DFT results

| Formula | Symmetry | Case | Method | Result |
|---|---|---|---|---|
| ZrSnTe | P4/nmm | - | r²SCAN | ρλ figure of merit 53.6 10⁻¹⁶ Ω m²; ρ × λ (best axis) 38.3 10⁻¹⁶ Ω m²; worst-axis ρλ product 268.2 10⁻¹⁶ Ω m²; transport spin polarization (negative if minority spins dominate) 0.00 % |
| Sc5Co4Ag | No. 123 | no spin | r²SCAN | volumetric mass density 5.94 g cm⁻³; cohesive energy 4.43 eV atom⁻¹; Fermi-level density of states 0.468 per eV per atom |
| MgAl2S4 (magnesium thioaluminate) | No. 166 | - | Boltzmann equation in r²SCAN+rVV10 | r2SCAN BTE coherent share of κ_lat at 300 K 0.84 %; ratio of maximum to minimum directional lattice thermal conductivity at 300 K from the Boltzmann transport equation with the r2SCAN functional 6.47; lattice thermal conductivity along the least conductive direction at 300 K (BTE, r2SCAN) 3.91 W/mK; average phonon linewidth-to-frequency ratio at 300 K from the Boltzmann transport equation with r2SCAN 1.01 %; average lattice thermal conductivity at 300 K (r2SCAN+rVV10) 18.2 W/mK |
| Ba2ZnAs2 | No. 72 | temperature: 300, grain: 20, mass of: As, mass: 121.8 | Boltzmann equation in the hybrid HSE06, with As's mass set to 121.8 | HSE06 mean phonon thermal conductivity κ_ph from the Boltzmann transport equation for 20 nm grains at 300 K with the mass of one atomic species altered 0.74 W/mK |
| Tm3MgIr4 (01-12) | No. 166 | - | r²SCAN | surface energy σ 1.97 J m-2 |
| In2Sb4S9 | No. 165 | - | HSE06+D3 | calculated minimum vertical gap between the valence and conduction bands 0.89 eV; volumetric mass density 4.73 g cm⁻³; formation energy with respect to competing phases 135 meV per atom |
| defect chalcopyrite zinc gallium telluride | No. 82 | - | full matrix elements in PBEsol, on HSE06's bands | mobility of holes computed using the full matrix elements 140 cm²/(V s) |
| Nb3GaC | No. 63 | - | r²SCAN | modulus of rigidity 98 GPa; Young's modulus 255 GPa |
| Sc4AsTe3 | No. 65 | - | r²SCAN | Drude plasma frequency calculated with r2SCAN 2.96 eV; line resistivity at 8 nm linewidth and 300 K (square cross-section, r2SCAN) 57.7 micro-ohm cm; Ziman resistivity ρ_e-ph at T = 77 K (r²SCAN) 7.23 micro-ohm cm; Drude momentum relaxation time at T = 300 K calculated with r²SCAN 12.4 fs; temperature coefficient of the phonon-limited resistivity at 300 K in r2SCAN 0.360 % per K; r2SCAN electrical resistivity anisotropy ratio (max/min) 1.68 |
| GdMoO4Cl | No. 12 | - | r²SCAN+U | K_0 75 GPa |
| Ce2Tc | No. 139 | - | Eliashberg theory (on r²SCAN's linear response, with PBEsol's spin-orbit correction) | Sommerfeld coefficient γ (r2SCAN, SOC-corrected where applicable) 8.49 mJ/(mol K²); T_c (anisotropic Eliashberg, r2SCAN, any SOC correction included) 0.0 K; electron-phonon coupling parameter λ_el-ph 0.27; T_c from the isotropic Eliashberg equations using r2SCAN with any SOC correction applied 0.0 K; λ⟨ω²⟩ (r2SCAN, with any SOC correction) 41 meV²; ω_log 10.4 meV |
| BaSiN2 | No. 64 | - | Boltzmann equation in r²SCAN+rVV10 | r2SCAN BTE coherent share of κ_lat at 300 K 2.84 %; ratio of maximum to minimum directional lattice thermal conductivity at 300 K from the Boltzmann transport equation with the r2SCAN functional 2.22; lattice thermal conductivity along the least conductive direction at 300 K (BTE, r2SCAN) 4.76 W/mK; average phonon linewidth-to-frequency ratio at 300 K from the Boltzmann transport equation with r2SCAN 1.19 %; orientation-averaged phonon thermal conductivity at 300 K from r²SCAN Boltzmann transport calculations 8.51 W/mK |
| CdSiN2 | No. 122 | - | r²SCAN | formation energy per atom -0.73 eV atom⁻¹ |
| full-Heusler Fe2TiSi | - | - | r²SCAN | high-frequency dielectric constant ε_∞ (r2SCAN) 25.47 |
| L21 Co2FeSn (311) | - | - | r²SCAN | surface energy σ 1.86 J m-2 |
| ordered ScIn0.75Al0.25 | No. 123 | wavelength: 1064, thickness: 10 | r²SCAN, from the optical spectrum | Drude plasma energy ħω_p 3.39 eV |